Computed values

## monoclinic HfO2 (P21/c, monoclinic), Rh-on-Hf substitution, charge +2, spin 3/2, about C1 symmetry, nucleus: O with 1 Rh at 2.13 Å and 3 Hf at 2.20 to 2.45 Å, 2.13 Å from the atom with the most spin
HSE06 results
remark: a lower, rearranged state exists
oxygen-17 hyperfine interaction tensor eigenvalue closest to zero: -0.32 MHz
intermediate-magnitude principal value of the ¹⁷O hyperfine tensor: -4.67 MHz
oxygen-17 hyperfine interaction tensor eigenvalue farthest from zero: -9.34 MHz
core-polarization contribution to the ¹⁷O isotropic hyperfine coupling constant: 3.00 MHz

## ordered Hf0.5Zr0.5O2 (Pc, monoclinic), F-on-O substitution complexed with a N-on-O substitution, polar orthorhombic phase, Hf and Zr in alternate (001) planes, charge +1, spin 1/2, on the O site with 1 Hf and 2 Zr at a mean 2.11 Å and the O site with 2 Hf and 1 Zr at a mean 2.11 Å, about C1 symmetry, nucleus: O with 2 Zr at 2.03 to 2.14 Å and 1 Hf at 2.14 Å, 2.82 Å from the atom with the most spin
HSE06 results
remark: this charge is never the stable one
oxygen-17 hyperfine interaction tensor eigenvalue closest to zero: -5.24 MHz
intermediate-magnitude principal value of the ¹⁷O hyperfine tensor: -5.34 MHz
oxygen-17 hyperfine interaction tensor eigenvalue farthest from zero: -17.4 MHz
core-polarization contribution to the ¹⁷O isotropic hyperfine coupling constant: 3.10 MHz

## monoclinic ZrO2, Si-on-Zr substitution complexed with a vacant O site, charge +1, spin 1/2, on the O site with 3 Zr at a mean 2.09 Å, about C1 symmetry, nucleus: O with 4 Zr at 2.16 to 2.35 Å, 5.96 Å from the atom with the most spin
HSE06 results
remark: this charge is never the stable one
oxygen-17 hyperfine interaction tensor eigenvalue closest to zero: -16.9 MHz
intermediate-magnitude principal value of the ¹⁷O hyperfine tensor: -17.0 MHz
oxygen-17 hyperfine interaction tensor eigenvalue farthest from zero: -20.8 MHz
core-polarization contribution to the ¹⁷O isotropic hyperfine coupling constant: 0.60 MHz

## β-Ga2O3 (C2/m), Si on Ga's site next to Ti on Ga's site, charge +1, spin 1/2, on the Ga site with 4 O at a mean 1.84 Å and the Ga site with 6 O at a mean 2.00 Å, about Cs symmetry, nucleus: O with 2 Ga at 1.82 to 1.93 Å and 1 Ti at 2.00 Å, 2.0 Å from the atom with the most spin, mean of 2 alike
HSE06 results
oxygen-17 hyperfine interaction tensor eigenvalue closest to zero: 0.61 MHz
intermediate-magnitude principal value of the ¹⁷O hyperfine tensor: 6.73 MHz
oxygen-17 hyperfine interaction tensor eigenvalue farthest from zero: 8.23 MHz
core-polarization contribution to the ¹⁷O isotropic hyperfine coupling constant: -0.28 MHz

## α-Al2O3, C-on-Al substitution complexed with a Zn-on-Al substitution, charge +2, spin 1, about C1 symmetry, nucleus: O with 3 Al at 1.86 to 2.06 Å, 2.73 Å from the atom with the most spin
HSE06 results
oxygen-17 hyperfine interaction tensor eigenvalue closest to zero: 34.0 MHz
intermediate-magnitude principal value of the ¹⁷O hyperfine tensor: 34.4 MHz
oxygen-17 hyperfine interaction tensor eigenvalue farthest from zero: -143 MHz
core-polarization contribution to the ¹⁷O isotropic hyperfine coupling constant: 49.6 MHz

## hafnon (HfSiO4), P-on-Si substitution complexed with a vacant O site, charge 0, spin 1/2, about Cs symmetry, nucleus: O with 1 P at 1.64 Å and 2 Hf at 2.14 to 2.24 Å, 4.3 Å from the atom with the most spin, mean of 2 alike
HSE06 results
remark: this charge is never the stable one
oxygen-17 hyperfine interaction tensor eigenvalue closest to zero: -31.3 MHz
intermediate-magnitude principal value of the ¹⁷O hyperfine tensor: -31.7 MHz
oxygen-17 hyperfine interaction tensor eigenvalue farthest from zero: -45.5 MHz
core-polarization contribution to the ¹⁷O isotropic hyperfine coupling constant: 2.96 MHz